[DFT-PBEsol] Nb5Si3 (Fmmm), Li substituting for Si (site 2 of 3), 1 in 12 (remark: doubtful): energy of substitution = 2.80 eV
[DFT-r2SCAN] AgCu₂GaS₄ (Pmn2₁, no. 31), V(Ga)⁰, 32-atom cell: electronic density of states near the Fermi level (within about 0.4 eV) = 0.659 states/eV per atom